Crystal	Case	Theory	Remark	Result
V_Si near the interface of 4H-SiC with SiO2 on both polar c-plane faces	3.8 Å into the 4H-SiC from interface 2, the C face, (000-1), of 4H-SiC against SiO2, at a site bonded to 4 C	DFT-HSE06	one site in one model; this method missed its lab check	(-2/-3) charge transition level above the a-SiO2 VBM 5.34 eV; E_CBM(a-SiO2) − ε(-2/-3) 2.13 eV
an O vacancy near the interface of monoclinic HfO2(001) on amorphous SiO2	3.4 Å into the monoclinic HfO2 from interface 1, at a site bonded to 3 Hf	DFT-HSE06	one site in one model; a metastable level; this method missed its lab check	(-1/-2) charge transition level above the a-SiO2 VBM 5.74 eV; E_CBM(a-SiO2) − ε(-1/-2) 1.74 eV